DFT results

[r2SCAN+D3(BJ)-ATM+SOC] Nb4Cu3 (Cmmm), Ta substituting for Nb (15-fold site), 1 in 16 (remark: doubtful: it includes the strain energy of another functional's geometry): substitution energy = -0.05 eV
[HSE06] Mg2ScWO6 (R3), Li substituting for Mg (site 2 of 2), 1 in 8 (remark: doubtful: it includes the strain energy of another functional's geometry): substitution energy = -0.59 eV
[PBEsol] Ga4Mn (R-3m), Hf_Mn defect, 1 of 6 replaced: substitution energy = 1.24 eV
[optB86b-vdW] CaPtGa5 (P4/mmm), Cd substituting for Ga (12-fold site), 1 in 20 (remark: doubtful: it includes the strain energy of another functional's geometry): substitution energy = 0.13 eV
[MACE-MPA-0 (machine-learned potential)] ordered Cd0.125Zn0.875S (Pm), P_S defect (site 6 of 8), 1 of 16 replaced: substitution energy = 1.54 eV
[r2SCAN+SOC] PtTi3 (Pm-3n), Nb_Ti defect, 1 of 24 replaced (remark: doubtful: it includes the strain energy of another functional's geometry): substitution energy = 0.09 eV
[PBEsol] tin carbide (SnC) (R-3m), Li_Sn defect, 1 of 14 replaced: substitution energy = -0.48 eV
[SevenNet-l3i5 (machine-learned potential)] β-bismuth tantalate, Ge_Ta defect (site 1 of 2), 1 of 4 replaced: substitution energy = 5.92 eV
[AM05] LaAlTe2 (Pm), Bi substituting for Te (next to 1 Al), 1 in 12 (remark: doubtful: it includes the strain energy of another functional's geometry): substitution energy = 1.71 eV
[HSE06] CuGe2Ni5 (Pbam), Si_Ge defect, 1 of 8 replaced: substitution energy = -0.54 eV
[rVV10] HfTe3 (P21/m), Ta substituting for Hf, 1 in 8: substitution energy = 1.40 eV
[r2SCAN+rVV10] Br6Cd2Sn (C2/m), Al_Cd defect, 1 of 8 replaced (remark: doubtful: it includes the strain energy of another functional's geometry): substitution energy = 1.30 eV
[r2SCAN+D3(BJ)-ATM] C3GeSi3Sn (Amm2), N_C defect (4-fold site), 1 of 12 replaced: substitution energy = -1.45 eV
[PBEsol] KAg2AlF6 (R-3), Ca substituting for K, 1 in 4: substitution energy = -1.84 eV
[PBEsol] Ge3Y5 (P6_3/mcm), Ga_Ge defect, 1 of 12 replaced: substitution energy = 0.91 eV
[HSE06+D3(BJ)] GeS2 (P42/nmc), C substituting for S, 1 in 16 (remark: doubtful: it includes the strain energy of another functional's geometry): substitution energy = 4.99 eV